## Rb2MnV2O6Cl2 [Iba2]
r2SCAN+U results
mean Bader charge (Rb): 0.89 e
mean Bader charge (Mn): 1.53 e
mean Bader charge (V): 2.26 e
mean Bader charge (O): -1.04 e
mean Bader charge (Cl): -0.80 e

## AgAsS<sub>2</sub> [P2<sub>1</sub>/c]
r2SCAN+rVV10 results
mean Bader charge (Ag): 0.35 e
mean Bader charge (As): 0.85 e
mean Bader charge (S): -0.60 e

## La<sub>4</sub>RhGe [C2/c]
r2SCAN results
mean Bader charge (La): 0.85 e
mean Bader charge (Rh): -1.56 e
mean Bader charge (Ge): -1.85 e

## TiCuAgZn [F-43m]
r2SCAN results
mean Bader charge (Ti): 1.39 e
mean Bader charge (Cu): -0.58 e
mean Bader charge (Ag): -0.83 e
mean Bader charge (Zn): 0.02 e

## HfNF [R-3m]
r2SCAN results
mean Bader charge (Hf): 2.57 e
mean Bader charge (N): -1.73 e
mean Bader charge (F): -0.83 e

## W4Cr9 [R-3m]
r2SCAN results
mean Bader charge (W): -0.16 e
mean Bader charge (Cr): 0.07 e

## C15 Laves phase BaRh<sub>2</sub>
r2SCAN results
mean Bader charge (Ba): 1.11 e
mean Bader charge (Rh): -0.55 e

## C<sub>13</sub>H<sub>16</sub>AuCl<sub>3</sub>N<sub>2</sub> [P-1]
r2SCAN+rVV10 results
mean Bader charge (N): -1.34 e
mean Bader charge (H): 0.07 e
mean Bader charge (Au): 0.22 e
mean Bader charge (C): 0.18 e
mean Bader charge (Cl): -0.36 e

## Hf<sub>2</sub>Ni<sub>2</sub>InSb [I-42d]
r2SCAN results
mean Bader charge (Hf): 1.59 e
mean Bader charge (Ni): -1.16 e
mean Bader charge (In): -0.30 e
mean Bader charge (Sb): -0.56 e

## Pt2Cu3Ga [Pmm2]
r2SCAN results
mean Bader charge (Pt): -0.65 e
mean Bader charge (Cu): 0.22 e
mean Bader charge (Ga): 0.64 e

## Cd<sub>3</sub>NpO<sub>6</sub> [R-3]
r2SCAN+U results
mean Bader charge (Cd): 1.36 e
mean Bader charge (Np): 2.81 e
mean Bader charge (O): -1.15 e

## Sc<sub>3</sub>SbTe<sub>3</sub> [I4<sub>1</sub>32]
r2SCAN+rVV10 results
mean Bader charge (Sc): 1.65 e
mean Bader charge (Sb): -1.58 e
mean Bader charge (Te): -1.13 e

## V<sub>2</sub>CrCo [P4/mmm]
r2SCAN results
mean Bader charge (V): 0.71 e
mean Bader charge (Cr): -0.35 e
mean Bader charge (Co): -1.07 e

## NbV<sub>4</sub>Ni<sub>4</sub>P<sub>4</sub> [I4/m]
r2SCAN results
mean Bader charge (Nb): 0.75 e
mean Bader charge (V): 1.08 e
mean Bader charge (Ni): -0.10 e
mean Bader charge (P): -1.16 e

## AgAlBrCl<sub>3</sub> [P1]
r2SCAN+rVV10 results
mean Bader charge (Ag): 0.57 e
mean Bader charge (Al): 2.43 e
mean Bader charge (Br): -0.69 e
mean Bader charge (Cl): -0.77 e

## KSr2NpO5 [Immm]
r2SCAN+U results
mean Bader charge (K): 0.86 e
mean Bader charge (Sr): 1.59 e
mean Bader charge (Np): 2.62 e
mean Bader charge (O): -1.33 e

## ScZrMnSi<sub>2</sub> [C2/m]
r2SCAN results
mean Bader charge (Sc): 1.51 e
mean Bader charge (Zr): 1.34 e
mean Bader charge (Mn): -0.05 e
mean Bader charge (Si): -1.40 e

## NbVW<sub>6</sub> [P4/mmm]
r2SCAN results
mean Bader charge (Nb): 0.81 e
mean Bader charge (V): 0.87 e
mean Bader charge (W): -0.28 e

## V<sub>5</sub>Mo<sub>4</sub>Cr<sub>2</sub> [P-1]
r2SCAN results
mean Bader charge (V): 0.39 e
mean Bader charge (Mo): -0.44 e
mean Bader charge (Cr): -0.09 e

## Y2Mn2B2C [C2/m]
r2SCAN results
mean Bader charge (Y): 1.75 e
mean Bader charge (Mn): 0.42 e
mean Bader charge (B): -1.32 e
mean Bader charge (C): -1.69 e

## Li<sub>4</sub>PtIrO<sub>6</sub> [C2]
r2SCAN results
mean Bader charge (Li): 0.91 e
mean Bader charge (Pt): 1.52 e
mean Bader charge (Ir): 1.69 e
mean Bader charge (O): -1.14 e

## Mn<sub>5</sub>Nb(PO<sub>4</sub>)<sub>6</sub> [P1]
r2SCAN+U results
mean Bader charge (Mn): 1.84 e
mean Bader charge (Nb): 2.99 e
mean Bader charge (P): 3.90 e
mean Bader charge (O): -1.48 e

## sodium zirconium arsenate [R-3c]
r2SCAN results
mean Bader charge (Na): 0.91 e
mean Bader charge (Zr): 2.79 e
mean Bader charge (As): 2.93 e
mean Bader charge (O): -1.27 e

## MgBeTe<sub>2</sub> [Pmn2<sub>1</sub>]
r2SCAN+rVV10 results
mean Bader charge (Mg): 1.60 e
mean Bader charge (Be): 1.55 e
mean Bader charge (Te): -1.57 e